At the DFT (LDA) level, the (110) surface plane of Sc$_2$InGaN$_4$ (scandium indium gallium nitride) in P4/mmm (11.2 Å film) (remark: doubtful: it includes the strain energy of another functional's geometry) shows a specific surface energy of 1.2 J m⁻². According to BLYP, the (100) surface plane of K$_2$PtH$_4$ (potassium platinum hydride) in I4/mmm (14.2 Å film) (remark: doubtful: it includes the strain energy of another functional's geometry) has a specific surface energy of 0.2 J m⁻². At the DFT-PBEsol level, the (11-20) GaBP$_2$ surface in P3m1 (3.5 Å film) shows a specific surface energy of 0.6 J m⁻². According to DFT-PBEsol, the (010) intermetallic Ta$_2$WMo$_2$ surface in Fmmm (6.9 Å film) has a specific surface energy of 3.1 J m⁻². According to DFT-PBE, the (111) Ag surface (9.4 Å film) (remark: doubtful: it includes the strain energy of another functional's geometry) has a specific surface energy of 0.7 J m⁻². Experiment gives Ag (Fm-3m) a mean surface energy of 1.14 J/m² (crystal-vapour). According to DFT-PBEsol, the (110) intermetallic Fe$_2$PtCo surface in Pmmm (8.5 Å film) has a specific surface energy of 2.2 J m⁻². At the CHGNet 0.3.0 (machine-learned potential) level, the (010) surface of Ta2O5 in Cmmm (19.5 Å film) shows a specific surface energy of 0.5 J m⁻². At the BLYP level, the (110) surface of TiAuCu2 in P4/mmm (6.7 Å film) (remark: doubtful: it includes the strain energy of another functional's geometry) shows a specific surface energy of 1.0 J m⁻². According to PW91, the (10-11) surface plane of Ta$_2$NbC$_3$ (tantalum niobium carbide) in P-62m (10.0 Å film) (remark: doubtful: it includes the strain energy of another functional's geometry) has a specific surface energy of 2.1 J m⁻². According to DFT (LDA), the (10-10) WZ AlAs surface (14.0 Å film) (remark: doubtful: it includes the strain energy of another functional's geometry) has a specific surface energy of 0.8 J m⁻². At the DFT-PBE level, the (110) TaReS$_2$Te$_2$ surface in Imm2 (10.2 Å film) (remark: doubtful: it includes the strain energy of another functional's geometry) shows a specific surface energy of 0.4 J m⁻². At the PET-OMat-S (machine-learned potential) level, the (10-10) intermetallic MnBi surface in P6$_3$/mmc (11.0 Å film) shows a specific surface energy of 0.6 J m⁻². At the DFT-PBE level, the (0001) CrSi2-type NbGe$_2$ surface (9.1 Å film) shows a specific surface energy of 1.7 J m⁻². At the SevenNet-l3i5 (machine-learned potential) level, the (101) CuAu-type NaBi surface (11.3 Å film) shows a specific surface energy of 0.2 J m⁻². At the DFT-PBEsol level, the (100) surface plane of NaFeAs (sodium iron arsenide) in P4/nmm (7.9 Å film) (remark: doubtful: it includes the strain energy of another functional's geometry) shows a specific surface energy of 1.2 J m⁻². At the DFT-PBE level, the (100) surface plane of WMoSi$_4$ (tungsten molybdenum silicide) in Cmmm (9.0 Å film) (remark: doubtful: it includes the strain energy of another functional's geometry) shows a specific surface energy of 2.2 J m⁻². At the DFT-PBE level, the (010) surface plane of HfPtSi (hafnium platinum silicide) in Pnma (7.7 Å film) (remark: doubtful: it includes the strain energy of another functional's geometry) shows a specific surface energy of 2.3 J m⁻². At the DFT-PBE level, the (110) InZrCN surface in P4/mmm (4.6 Å film) shows a specific surface energy of 0.7 J m⁻². According to DFT-PBE, the (11-20) In$_3$Ga$_2$As$_3$Sb$_2$ surface in R3m (6.6 Å film) has a specific surface energy of 0.4 J m⁻². According to DFT (LDA), the (11-20) intermetallic PtNi$_2$Cu$_2$Al$_5$ surface in P3m1 (6.0 Å film) has a specific surface energy of 1.7 J m⁻². At the DFT-PBE level, the (11-20) intermetallic BaAgBi surface in P6$_3$/mmc (9.8 Å film) (remark: doubtful: it includes the strain energy of another functional's geometry) shows a specific surface energy of 0.6 J m⁻². According to PET-OMat-S (machine-learned potential), the (110) intermetallic CuNi surface in P4/mmm (7.0 Å film) has a specific surface energy of 2.0 J m⁻². At the DFT-PBEsol level, the (0001) surface of CoTiO3 in R-3 (13.8 Å film) shows a specific surface energy of 0.9 J m⁻². According to DFT-PBE, the (001) surface plane of Mg$_4$ZnO$_5$ (magnesium zinc oxide) in Immm (22.6 Å film) has a specific surface energy of 2.1 J m⁻².